DFT results

With r2SCAN meta-GGA, we obtain for the recoil ejection of Si(OH) from the surface of Si(100)-(2×1), with one OH and one H on each dimer, and every OH on the same side of the row (center-of-mass impulse on Si(OH) along the outward normal, with its Si atom 2.04 Å below the highest atom and 3 Si-Si bonds to the substrate, cell area 1.18 nm², T = 0 K) (remark: Bader's method divides the host's own bonds unreliably) a pre-kick Bader charge of the kicked Si of 0.89 e and an average net atomic charge (Bader) per Si atom bonded to it before the recoil is applied of 0.19 e.